Calculated properties

Within r2SCAN+rVV10, ScTe<sub>4</sub> (space group P4/mcc, no. 124) is found to have a mean Bader charge on scandium atoms of 1.63 e and a mean Bader charge on tellurium atoms of -0.41 e.
BiMn<sub>3</sub>B<sub>4</sub>O<sub>12</sub> (space group C2, no. 5) was studied in r2SCAN+U, where its mean Bader charge on bismuth atoms equals 2.08 e, its mean Bader charge on manganese atoms equals 1.92 e, its mean Bader charge on boron atoms equals 2.42 e and its mean Bader charge on oxygen atoms equals -1.46 e.
Within r2SCAN+rVV10, Ru<sub>3</sub>NiSb<sub>12</sub> (space group R-3, no. 148) is found to have a mean Bader charge on nickel atoms of -0.27 e, a mean Bader charge on ruthenium atoms of -0.52 e and a mean Bader charge on antimony atoms of 0.15 e.
AlGa<sub>4</sub>Mg<sub>2</sub>Sr (space group R-3m, no. 166) was studied in r2SCAN, where its mean Bader charge on strontium atoms equals 1.35 e, its mean Bader charge on magnesium atoms equals 1.45 e, its mean Bader charge on gallium atoms equals -1.20 e and its mean Bader charge on aluminum atoms equals 0.55 e.
Rb<sub>3</sub>Sb<sub>2</sub>Br<sub>9</sub> (space group P2<sub>1</sub>/c, no. 14) was studied in r2SCAN+rVV10, where its mean Bader charge on rubidium atoms equals 0.86 e, its mean Bader charge on antimony atoms equals 1.41 e and its mean Bader charge on bromine atoms equals -0.60 e.
AlBa<sub>2</sub>S<sub>4</sub> (space group P-1, no. 2) was studied in r2SCAN+rVV10, where its mean Bader charge on barium atoms equals 1.49 e, its mean Bader charge on aluminum atoms equals 2.34 e and its mean Bader charge on sulfur atoms equals -1.33 e.
Within r2SCAN+rVV10, MnSbSe2 (space group P21/m) is found to have a mean Bader charge on manganese atoms of 1.16 e, a mean Bader charge on antimony atoms of 0.37 e and a mean Bader charge on selenium atoms of -0.76 e.
benitoite-type CaKP<sub>3</sub>O<sub>9</sub> was studied in r2SCAN, where its mean Bader charge on potassium atoms equals 0.90 e, its mean Bader charge on calcium atoms equals 1.68 e, its mean Bader charge on phosphorus atoms equals 3.88 e and its mean Bader charge on oxygen atoms equals -1.58 e.